Computed values

An O atom (bonded to 3 In and 1 Ga; 3.55 Å from the defect) at interstitial H (charge +1; as a hydroxyl; nearest metals Ga at 2.3 Å, Ga at 2.3 Å, Zn at 2.4 Å, Zn at 2.5 Å and In at 2.6 Å) in amorphous In-Ga-Zn-O (In:Ga:Zn = 2:2:1) was studied in DFT (r2SCAN) (remark: not checked against measurements; a learned potential made the glass; includes a lasting rearrangement of the glass; without the cell's charged background, about 0.2 eV higher per unit of positive charge; with the core hole its sign may differ), where its initial-state O 1s binding-energy shift (relative to its element's mean in the defect-free film) equals 0.67 eV and its initial-state O 1s binding-energy shift (relative to the same atom without the defect) equals -0.11 eV.
An O atom (bonded to 2 In and 2 Zn; 3.72 Å from the defect) at an O vacancy holding two H (charge +2; as one H on metal and a hydroxyl; the missing O was bonded to 2 In and 2 Zn; nearest metals In at 2.0 Å, Zn at 2.2 Å, In at 2.4 Å, Zn at 2.7 Å and Zn at 3.1 Å) in amorphous In-Ga-Zn oxide (In:Ga:Zn = 3:1:1) was studied in DFT (r2SCAN) (remark: not checked against measurements; a learned potential made the glass; without the cell's charged background, about 0.2 eV higher per unit of positive charge; with the core hole its sign may differ), where its initial-state O 1s binding-energy shift (relative to its element's mean in the defect-free film) equals 0.53 eV and its initial-state O 1s binding-energy shift (relative to the same atom without the defect) equals 0.07 eV.
An O atom (bonded to 1 In and 2 Ga; to 1 In and 3 Ga without the defect; 1.78 Å from the defect) at an O vacancy (charge +2; the missing O was bonded to 2 Ga and 1 Zn; nearest metals Ga at 2.3 Å, Zn at 2.4 Å, Ga at 2.4 Å, Ga at 3.1 Å and In at 3.5 Å) in am-InGaZnO4 was studied in DFT (r2SCAN) (remark: not checked against measurements; a learned potential made the glass; without the cell's charged background, about 0.2 eV higher per unit of positive charge; with the core hole its sign may differ), where its initial-state O 1s binding-energy shift (relative to its element's mean in the defect-free film) equals 0.16 eV and its initial-state O 1s binding-energy shift (relative to the same atom without the defect) equals 0.42 eV.
Within DFT (r2SCAN), an O atom (bonded to 1 Ga and 2 Zn; 2.87 Å from the defect) at an O vacancy holding one H (charge -1; as H on metal; the missing O was bonded to 3 In and 1 Zn; nearest metals Zn at 1.9 Å, In at 2.2 Å, In at 2.2 Å, In at 2.8 Å and Zn at 3.5 Å) in amorphous In-Ga-Zn-O (In:Ga:Zn = 2:1:1) (remark: not checked against measurements; a learned potential made the glass; it may ionize in a larger cell; metals trap two of the electrons, and in HSE06 such forms are almost never as stable as charge +1; without the cell's charged background, about 0.2 eV higher per unit of positive charge; with the core hole its sign may differ) is found to have an initial-state O 1s binding-energy shift (relative to its element's mean in the defect-free film) of -0.23 eV and an initial-state O 1s binding-energy shift (relative to the same atom without the defect) of 0.00 eV.
Within DFT (r2SCAN), an O atom (bonded to 1 Ga and 2 Zn; 3.81 Å from the defect) at interstitial H (charge +1; as a hydroxyl; nearest metals Ga at 2.4 Å, Zn at 2.6 Å, Zn at 2.7 Å, Zn at 2.8 Å and Ga at 3.2 Å) in amorphous In-Ga-Zn oxide (In:Ga:Zn = 1:3:6) (remark: not checked against measurements; a learned potential made the glass; without the cell's charged background, about 0.2 eV higher per unit of positive charge; with the core hole its sign may differ) is found to have an initial-state O 1s binding-energy shift (relative to its element's mean in the defect-free film) of 0.21 eV and an initial-state O 1s binding-energy shift (relative to the same atom without the defect) of 0.06 eV.
Within DFT (r2SCAN), an O atom (bonded to 1 In, 1 Ga and 1 Zn; 3.17 Å from the defect) at an O vacancy holding two H (charge +2; as one H on metal and a hydroxyl; the missing O was bonded to 3 In and 1 Zn; nearest metals In at 2.0 Å, Zn at 2.1 Å, In at 2.3 Å, In at 2.7 Å and Ga at 3.1 Å) in amorphous In-Ga-Zn-O (In:Ga:Zn = 4:2:3) (remark: not checked against measurements; a learned potential made the glass; without the cell's charged background, about 0.2 eV higher per unit of positive charge; with the core hole its sign may differ) is found to have an initial-state O 1s binding-energy shift (relative to its element's mean in the defect-free film) of -0.40 eV and an initial-state O 1s binding-energy shift (relative to the same atom without the defect) of -0.05 eV.
Within DFT (r2SCAN), an O atom (bonded to 1 In, 1 Ga and 1 Zn; 3.78 Å from the defect) at an O vacancy (charge +2; the missing O was bonded to 1 In and 3 Zn; nearest metals Zn at 2.2 Å, In at 2.3 Å, Zn at 2.5 Å, Zn at 2.5 Å and Zn at 3.4 Å) in amorphous In-Ga-Zn oxide (In:Ga:Zn = 3:1:2) (remark: not checked against measurements; a learned potential made the glass; without the cell's charged background, about 0.2 eV higher per unit of positive charge; with the core hole its sign may differ) is found to have an initial-state O 1s binding-energy shift (relative to its element's mean in the defect-free film) of -0.50 eV and an initial-state O 1s binding-energy shift (relative to the same atom without the defect) of -0.02 eV.
Within DFT (r2SCAN), an O atom (bonded to 3 In; to 4 In without the defect; 3.81 Å from the defect) at an O vacancy (charge 0; the missing O was bonded to 4 In; nearest metals In at 1.6 Å, In at 1.8 Å, In at 2.2 Å, In at 2.5 Å and In at 3.6 Å) in am-In2O3 (remark: not checked against measurements; a learned potential made the glass; with the core hole its sign may differ) is found to have an initial-state O 1s binding-energy shift (relative to its element's mean in the defect-free film) of -0.28 eV and an initial-state O 1s binding-energy shift (relative to the same atom without the defect) of -0.57 eV.